First-principles data

Q: What does transition-state theory on r2SCAN+rVV10 give for an isolated Co adatom at a close-packed step edge of Pt(100) (remark: this method missed its lab check on barriers; the prefactor is assumed, and may be tenfold off)?
A: The rate per path of descending the step by exchange (25 °C) is 0.038 s⁻¹, the rate per path of descending the step by exchange (100 °C) is 26 s⁻¹, the rate per path of descending the step by exchange (250 °C) is 44000 s⁻¹ and the rate per path of descending the step by exchange (400 °C) is 2.7e+06 s⁻¹.

Task: estimate the ωB97M-V//r2SCAN+rVV10 result for the reaction Pb* + F* + SiBr4(g) → PbBr* + SiFBr3(g) at a top Pb atom (originally bonded to 7 F) on (111) surface of β-PbF2 (1.35 nm² cell) (remark: not checked against measurements; may include a rearrangement of the surface).
Answer: reaction energy of the ligand's uptake -1.16 eV

Task: estimate the r2SCAN+rVV10 result for a 2-atom Zn nanocluster on the hydroxylated α-Al2O3(0001) surface carrying 15.3 bridging OH per nm² (lowest flat-lying form).
Answer: shortest Zn-Zn distance within the cluster 2.99 Å, shortest distance to a surface O atom 2.46 Å, net Bader charge on the cluster 0.04 e, net Hirshfeld spin moment on the cluster 0.0 μB and adhesion energy against the free cluster frozen in this shape (positive if bound) 0.48 eV

Q: What does LC-ωPBE-D3(BJ)/SMD//B3LYP-D4 with no outer waters give for the aqueous conversion of [Pd(C3H2O4)2]²⁻ (square planar, singlet, ligand bound by 4 carboxyl O) to [Pd(C3H2O4)2(H2O)]²⁻ (square planar, singlet, ligand bound by 3 carboxyl O) (balanced by liquid water; ligand, in any protonation state: malonate) (remark: not checked against measurements)?
A: The standard Gibbs energy change at 25 °C is 34.6 kJ/mol.

Q: What does LAK on r2SCAN geometries give for an O atom (bonded to 1 In and 2 Ga; 3.77 Å from the defect) at an O vacancy with one H 4.3 Å away (charge +1; as H on metal; the missing O was bonded to 1 In and 2 Ga; the metals nearest to the vacant site are Ga at 1.9 Å, In at 2.0 Å, Ga at 2.3 Å, In at 2.9 Å and Ga at 3.5 Å) in amorphous indium-gallium oxide (1:2 In:Ga) (remark: such values missed their lab check; a learned potential made the glass)?
A: The quadrupole coupling C_Q of ¹⁷O is 3.78 MHz.

Task: estimate the optB88-vdW//rev-vdW-DF2 result for the step SiH4* + I* → SiH3* + HI* on Si-terminated Mo3Si(110) at a pre-existing I coverage of 5.9 per nm² (1.35 nm² cell) (remark: the same calculation in rev-vdW-DF2 missed its lab check on clean surfaces' barriers; the clean surface was searched harder than the layer; it binds differently on the clean surface).
Answer: energy of the transition state less that on the clean surface, both relative to the gas 1.94 eV

Q: What does HISS give for O interstitial near the amorphous HfO2/amorphous InGaZnO4 interface (4.5 Å into the amorphous InGaZnO4 from interface 2, bonded to 2 O at charge +2, bonded to 1 In + 2 Zn at charge -2) (remark: one site in one model; a metastable level in HSE06; the defect moves or rebonds away from this site; not converged with the cell's size; its depth differs with its charge; the same calculation in HSE06 missed its lab check)?
A: The transition level above valence band of amorphous InGaZnO4 (-1/-2) is 2.23 eV.

Q: What does r2SCAN+rVV10 give for the reaction Zr(CH3COO)2* + 2 F* → Zr vacancy + ZrF2(CH3COO)2(g) at a top Zr atom (originally bonded to 6 F; already out on the surface, 6.4 Å from its lattice site) on ZrO2(-111) (monoclinic, fluorinated surface, 18.0 F/nm²) (in a rebuilt form of the surface, 1.33 nm² cell) (remark: not checked against measurements; the surface has many rebuilt forms, and lower ones may exist; the surface is metastable, as it has a lower form)?
A: The desorption energy of the etch product is 3.80 eV.

Q: What does r2SCAN+rVV10 give for a shorted capacitor of polar (Pca21) Hf0.5Zr0.5O2 (001) between Ti-ended TiN(111) electrodes (8 cation planes thick, ordered alloy, rock-salt TiN strained to fit the film, abrupt single-domain model, polarization counted from cubic fluorite, with Al in place of the metal of the electrode's first plane at its top interface) (remark: not checked against measurements)?
A: The energy difference between the polarities (polarized up minus down) is 0.16 J/m² and the voltage on the top electrode that makes both polarities equally stable (to first order) is -0.16 V.

Q: What does r²SCAN give for a Zn atom (bonded to 4 O; 3.54 Å from the defect) at an O vacancy (charge +2; the missing O was bonded to 1 Ga and 2 Zn; nearest metals Zn at 2.0 Å, Ga at 2.0 Å, Zn at 2.2 Å, Ga at 3.2 Å and Zn at 3.2 Å) in amorphous gallium-zinc oxide (1:2 Ga:Zn) (remark: such values missed their lab check; a learned potential made the glass; includes a lasting rearrangement of the glass; the sign means little, as η is near 1)?
A: The quadrupole coupling C_Q of ⁶⁷Zn is -27.2 MHz and the field-gradient asymmetry η is 0.92.

Task: estimate the LAK on r2SCAN geometries result for an O atom (bonded to 1 Ga and 2 Zn; 3.28 Å from the defect) at an O vacancy holding two H (charge +2; as one H on metal and a hydroxyl; the missing O was bonded to 2 Ga and 1 Zn; nearest metals Zn at 1.7 Å, Ga at 1.8 Å, Ga at 3.0 Å, Ga at 3.1 Å and Ga at 3.6 Å) in amorphous gallium-zinc oxide (1:1 Ga:Zn) (remark: such values missed their lab check; a learned potential made the glass; includes a lasting rearrangement of the glass).
Answer: quadrupole coupling C_Q of ¹⁷O 3.77 MHz

Q: What does r²SCAN give for interstitial H near the interface of GeO2 on Ge(110) (1.3 Å into the amorphous GeO2 from interface 2, bonded to 1 O at charge +1, bonded to 1 O at charge -1) (remark: one site in one model; shallow levels aren't counted)?
A: The stable charge across the gap of Ge is 1 e.

Task: estimate the r2SCAN ΔSCF result for an Al atom (bonded to 1 Cl at 2.24 Å and 8 Ti at 2.66 to 3.20 Å; bonded to the added Cl; 0.3 Å into the electrode from the electrode's outer plane) at Cl on O's site (1.9 Å into the amorphous HfO2 from the electrode's outer plane) in a stack of amorphous HfO2 between Ti3AlC(001) electrodes (remark: atoms' shifts narrowly missed their lab check; one small model of the interface; the stack's own moments are left out; the frozen core made Al's shifts 12% off in test molecules).
Answer: core-level Al 2p binding-energy shift (relative to the same atom without the defect) -0.28 eV

Task: estimate the r2SCAN+rVV10 result for Sn_3 supported on CH3-passivated Si(111), every top-layer Si atom capped by a single CH3 (lowest flat-lying form) (remark: may include a change of the surface itself).
Answer: shortest Sn-Sn distance within the cluster 2.83 Å, shortest distance to a surface H atom 3.33 Å, net Bader charge on the cluster 0.05 e, net Hirshfeld spin moment on the cluster 1.9 μB and adhesion energy against the free cluster frozen in this shape (positive if bound) 0.35 eV

Q: What does RPBE//rev-vdW-DF2 give for the reaction Rh(hfac)(CO)2* → Rh(CO)2* + hfac* on Rh(111) precovered with 11.4 Al per nm² (1.57 nm² cell, hfac: hexafluoroacetylacetonate) (remark: the surface itself rearranges; it may split as it lands; the layer has a lower arrangement that the search missed; the search may have missed a lower arrangement of the layer)?
A: The activation barrier from the adsorbed reactant is 0.40 eV.

Task: estimate the LAK on r2SCAN+rVV10 geometries result for 2H-MoSe2:F (P63/mmc, 6.25% Se-site substitution, [F] = 2.0×10²¹ cm⁻³) (bulk layered crystal, periodic array of neutral dopants, at the undoped r2SCAN+rVV10 lattice, site symmetry m, no spin-orbit coupling) (remark: not checked against measurements; another form is close in energy, and other methods may prefer it; one dopant per cell can't show mixed charge states).
Answer: number of free carriers per dopant in the host's bands 0.00

Q: What does r2SCAN+rVV10 give for the ligand transfer F* + AlCl(CH3)2 → Cl* + AlF(CH3)2, which hands Cl to the added Zr atom (originally bonded to 6 F) on β-ZrF4(100) with one added ZrF4 unit (1.54 nm² cell) (remark: the saddle may be that of another motion)?
A: The zero-point correction to the activation barrier (from the adsorbed state) is -0.01 eV and the zero-point correction to the transition-state energy (relative to the separated reactants) is 0.05 eV.

Q: What does DD-r2SCAN give for an Au_Zr center in monoclinic ZrO2 (net spin 0 μB at charge +1 and 1 μB at charge 0) (remark: one charge is never the lowest (negative U); from an extrapolated curve; such values missed their lab check)?
A: The relaxation energy (charge +1, from the geometry of charge 0) is 3.50 eV.

Task: estimate the r²SCAN result for an O atom (bonded to 3 In and 1 Zn; 2.97 Å from the defect) at interstitial H (charge -1; as a hydroxyl; nearest metals Zn at 2.2 Å, Zn at 2.4 Å, Zn at 2.5 Å, In at 2.7 Å and In at 2.7 Å) in amorphous indium-zinc oxide (1:2 In:Zn) (remark: such values missed their lab check; a learned potential made the glass; metals trap two of the electrons, and in HSE06 such forms are almost never as stable as charge +1; includes a lasting rearrangement of the glass).
Answer: quadrupole coupling C_Q of ¹⁷O -1.60 MHz and field-gradient asymmetry η 0.46

Q: What does PBEsol on r2SCAN geometries give for Ag in solid solution in Nb4N3 (I4/mmm, No. 139) (rich limits set by the pure elements or spontaneous vacancies, ignoring other compounds) (remark: the same calculation in r2SCAN missed its lab check)?
A: The equilibrium activation energy of diffusion by Nb vacancies, from its most stable site (Nb-rich) is 5.38 eV and the equilibrium activation energy of diffusion by Nb vacancies, from its most stable site (N-rich) is 3.35 eV.

Task: estimate the harmonic transition-state theory on optB88-vdW//rev-vdW-DF2 result for the reaction IrCl(CO)3* → Ir(CO)3* + Cl* on Si-terminated IrSi(011) (axes b < a < c) precovered with 7.6 Cl per nm² (1.57 nm² cell) (remark: the same calculation in rev-vdW-DF2 missed its lab check on clean surfaces' barriers; a bond is so stretched that an adsorbate may be little more than its pieces; the layer rearranges into a higher form than its reference, and a lower one may exist; an adsorbed state may be short-lived; it may split as it lands; the barrier may be far too high, as the path may not begin at the reactant's lowest pose; may be too fast, as any rise to the separated fragments isn't counted).
Answer: log10 of the forward rate constant in s⁻¹ (200 °C) 3.0, log10 of the forward rate constant in s⁻¹ (300 °C) 4.7 and log10 of the forward rate constant in s⁻¹ (400 °C) 5.8

Q: What does transition-state theory on ωB97M-V//r2SCAN+rVV10 with a CCSD(T) cluster correction give for the ligand transfer O* + BBr3 → O-BBr2* + Br*, which hands Br to a top Si atom (originally bonded to 4 O) on a-SiO2 with free OH at 1.4 per nm² (1.45 nm² cell) (remark: not checked against measurements; one patch of a glass that a learned potential made; the site is in a strained three-membered ring; the surface is metastable, as it has a lower form; this method's largest rise lies between other states)?
A: The log10 of the rate of crossing the barrier in s⁻¹ (from the gas at 1 Torr, per free site, 150 °C) is 2.8, the log10 of the rate of crossing the barrier in s⁻¹ (from the gas at 1 Torr, per free site, 250 °C) is 2.4 and the log10 of the rate of crossing the barrier in s⁻¹ (from the gas at 1 Torr, per free site, 350 °C) is 2.2.

Q: What does DD-PBE0 on HSE06 geometries give for Hf on Al's site next to S on N's site in wurtzite AlN (P63mc) (charge 0, spin 1, about C3v symmetry, nucleus: Al with 4 N at 1.89 to 1.93 Å, 4.39 Å from the atom with the most spin)?
A: The quadrupole coupling eQVzz/h of ²⁷Al is 4.30 MHz and the net spin on the atom (in its Voronoi cell) is 0.009 electrons.

Q: What does r²SCAN give for the bound O–vacancy pair, with the vacancy on the Ta site, in TaSi2 (P6_222, No. 180) (O next to 3 Si) (remark: rough, from a coarse k-mesh)?
A: The relaxation volume is -0.1 Å³.